{"formula": "amorphous In-Zn oxide (In:Zn = 1:3)", "case": "Zn atom (neighbours O at 1.98, 2.00 and 2.03 Å; H at 1.59 Å; nearest metal Zn at 2.92 Å; 1.59 Å from the defect) at an O vacancy holding one H (charge -1; as H on metal; the missing O was bonded to 1 In and 3 Zn; nearest metals In at 1.7 Å, Zn at 1.9 Å, Zn at 2.0 Å, Zn at 2.2 Å and Zn at 3.1 Å)", "xc": "LAK ΔSCF on r²SCAN geometries", "remark": "not checked against measurements; a learned potential made the glass; it may ionize in a larger cell; metals trap two of the electrons, and in HSE06 such forms are almost never as stable as charge +1; without the cell's charged background, about 0.2 eV higher per unit of positive charge", "core-level Zn 2p binding-energy shift (relative to its element's mean in the defect-free film) [eV]": 0.16}
{"formula": "a-GaZnO (Ga:Zn = 1:1)", "case": "Zn atom (with a share of the trapped electrons; neighbours O at 1.96, 2.10 and 2.13 Å; nearest metal Ga at 2.59 Å; 1.66 Å from the defect) at an O vacancy (charge 0; the missing O was bonded to 2 Ga and 1 Zn; nearest metals Ga at 1.6 Å, Zn at 1.7 Å, Ga at 2.8 Å, Zn at 3.0 Å and Ga at 3.2 Å)", "xc": "LAK ΔSCF on r²SCAN geometries", "remark": "not checked against measurements; a learned potential made the glass", "core-level Zn 2p binding-energy shift (relative to its element's mean in the defect-free film) [eV]": 0.02}
{"formula": "amorphous In-Zn oxide (In:Zn = 1:2)", "case": "Zn atom (neighbours O at 1.93, 1.95 and 1.98 Å; H at 1.87 Å; nearest metal Zn at 2.91 Å; 1.87 Å from the defect) at interstitial H (charge -1; as H on metal; nearest metals Zn at 1.9 Å, In at 1.9 Å, Zn at 1.9 Å, Zn at 3.2 Å and Zn at 3.2 Å)", "xc": "r²SCAN ΔSCF", "remark": "not checked against measurements; a learned potential made the glass; usually not the lowest form at this charge; includes a lasting rearrangement of the glass; without the cell's charged background, about 0.2 eV higher per unit of positive charge", "core-level Zn 2p binding-energy shift (relative to its element's mean in the defect-free film) [eV]": 0.24}
{"formula": "amorphous 2:1:3 indium-gallium-zinc oxide", "case": "Zn atom (neighbours O at 1.92, 1.92 and 2.03 Å; H at 1.70 Å; nearest metal Ga at 2.96 Å; 1.7 Å from the defect) at an O vacancy holding one H (charge -1; as H on metal; the missing O was bonded to 2 In and 2 Zn; nearest metals Zn at 1.8 Å, Zn at 1.9 Å, In at 2.4 Å, In at 3.1 Å and Zn at 3.5 Å)", "xc": "HSE06 ΔSCF on r²SCAN geometries", "remark": "not checked against measurements; a learned potential made the glass; the structure isn't a minimum in HSE06; it may ionize in a larger cell; metals trap two of the electrons, and in HSE06 such forms are almost never as stable as charge +1; without the cell's charged background, about 0.2 eV higher per unit of positive charge", "core-level Zn 2p binding-energy shift (relative to its element's mean in the defect-free film) [eV]": 0.33}